Computed values

## TiN(001)/a-ZrO2/TiN(001) (+5.2 O/nm²), Ti atom (bonded to 1 O at 1.97 Å and 5 N at 2.10 to 2.15 Å; 2.0 Å from the defect's centre; in the electrode's outer plane) at an O vacancy (2.0 Å into the amorphous ZrO2 from the electrode's outer plane) in a stack
LAK ΔSCF on r²SCAN geometries results
remark: atoms' shifts narrowly missed their lab check; one small model of the interface; includes a wider rearrangement of the stack; atoms move off their sites; the defect has rebonded away from its first site
ΔBE (Ti 2p, same atom, with defect minus without): -0.13 eV

## rutile TiO2 (P42/mnm), Cu on Ti's site, charge -3, atom: Ti with 6 O at 1.84 to 2.05 Å, 3.5 Å from the defect
PBEsol ΔSCF on r²SCAN geometries results
remark: such values missed their lab check, which had only other elements; less sure, as charge may have moved towards the hole
ΔBE(Ti 2p) vs. defect-free bulk: -0.61 eV

## orthorhombic Hf0.5Zr0.5O2 sandwiched between two TiN(111) electrodes with 5.6 extra O/nm², Ti atom (bonded to 1 H at 2.04 Å, 3 N at 2.07 to 2.10 Å and 2 O at 2.16 to 2.38 Å; bonded to the added H; in the electrode's outer plane that the polarization points away from) at H on O's site (1.2 Å outside the electrode's outer plane that the polarization points away from) in a stack
r²SCAN ΔSCF results
remark: atoms' shifts narrowly missed their lab check; one small model of the interface; the oxide has a head-to-head domain wall
ΔBE (Ti 2p, same atom, with defect minus without): -0.31 eV

## monoclinic HfO2(001) sandwiched between Ti3AlC(001) electrodes, Ti atom (bonded to 1 C at 2.08 Å, 4 Al at 2.77 to 2.92 Å and 4 Ti at 2.88 to 2.98 Å; 3.3 Å from the defect's centre; 4.1 Å into the electrode from the electrode's outer plane) at Cl on C's site (0.8 Å into the electrode from the electrode's outer plane) in a stack
r²SCAN ΔSCF results
remark: atoms' shifts narrowly missed their lab check; one small model of the interface; includes a wider rearrangement of the stack; the stack's own moments are left out
ΔBE (Ti 2p, same atom, with defect minus without): -0.16 eV

## monoclinic HfO2 (P21/c), Ti on Hf's site next to Zr on Hf's site, charge 0, atom: Ti with 7 O at 1.89 to 2.31 Å, part of the defect
HSE06 ΔSCF on r²SCAN geometries results
remark: such values missed their lab check, which had only other elements
Ti 2p core-level shift with respect to Ti_Hf in the 0 charge state: 0.00 eV

## tetragonal strontium titanium oxide, Ir_Ti defect, charge -1, atom: Ti with 6 O at 1.88 to 1.98 Å, 3.9 Å from the defect
r²SCAN ΔSCF results
remark: such values missed their lab check, which had only other elements
ΔBE(Ti 2p) vs. defect-free bulk: -0.50 eV
initial-state contribution to the Ti 2p core-level shift relative to the perfect crystal: -0.17 eV
screening contribution to the Ti 2p binding-energy shift with respect to the pristine crystal: -0.33 eV